Calculated properties

| formula | space group | method | result |
|---|---|---|---|
| Na$_2$ZnV$_2$O$_7$ | P$\bar{4}$2$_1$m | r2SCAN | rate of change of the band gap with pressure -7.3 meV/GPa; theoretical hydrostatic deformation potential of the gap (dE_g/dlnV) 0.31 eV; theoretical volume deformation potential of the minimum direct band gap 0.40 eV; bulk modulus −V(∂P/∂V) 42.7 GPa |
| Mg$_4$MnSe$_5$ | Cm | r²SCAN+rVV10 | rate of change of the band gap with pressure 64.5 meV/GPa; theoretical hydrostatic deformation potential of the gap (dE_g/dlnV) -3.34 eV; theoretical volume deformation potential of the minimum direct band gap -3.47 eV; normalized volume derivative of the magnetic moment, (V/M)(dM/dV) 0.09; bulk modulus −V(∂P/∂V) 51.7 GPa |
| Sr14Sn3As12 | R3 | r²SCAN+rVV10 | rate of change of the band gap with pressure 10.4 meV/GPa; theoretical hydrostatic deformation potential of the gap (dE_g/dlnV) -0.44 eV; theoretical volume deformation potential of the minimum direct band gap -0.26 eV; bulk modulus −V(∂P/∂V) 42.5 GPa |
| beta-aluminum telluride | - | r²SCAN+rVV10 | rate of change of the band gap with pressure -117 meV/GPa; theoretical hydrostatic deformation potential of the gap (dE_g/dlnV) 2.01 eV; theoretical volume deformation potential of the minimum direct band gap 2.64 eV; bulk modulus −V(∂P/∂V) 17.1 GPa |
| Mg$_2$In$_3$CrS$_8$ | R$\bar{3}$m | r2SCAN | rate of change of the band gap with pressure 17.1 meV/GPa; theoretical hydrostatic deformation potential of the gap (dE_g/dlnV) -1.28 eV; theoretical volume deformation potential of the minimum direct band gap -0.92 eV; normalized volume derivative of the magnetic moment, (V/M)(dM/dV) 0.34; bulk modulus −V(∂P/∂V) 75.2 GPa |
| EuBr3·6H2O | P2/c | r²SCAN+rVV10 | rate of change of the band gap with pressure 61.0 meV/GPa; theoretical hydrostatic deformation potential of the gap (dE_g/dlnV) -1.28 eV; theoretical volume deformation potential of the minimum direct band gap -1.21 eV; normalized volume derivative of the magnetic moment, (V/M)(dM/dV) 0.12; bulk modulus −V(∂P/∂V) 21.0 GPa |
| CaIn$_2$P$_2$ | R$\bar{3}$m | r²SCAN+rVV10 | rate of change of the band gap with pressure 43.5 meV/GPa; theoretical hydrostatic deformation potential of the gap (dE_g/dlnV) -2.70 eV; theoretical volume deformation potential of the minimum direct band gap -6.02 eV; bulk modulus −V(∂P/∂V) 62.1 GPa |
| BaMg$_5$Bi$_4$ | P$\bar{3}$m1 | r²SCAN+rVV10 | rate of change of the band gap with pressure 14.0 meV/GPa; theoretical hydrostatic deformation potential of the gap (dE_g/dlnV) -0.55 eV; theoretical volume deformation potential of the minimum direct band gap -3.57 eV; bulk modulus −V(∂P/∂V) 39.3 GPa |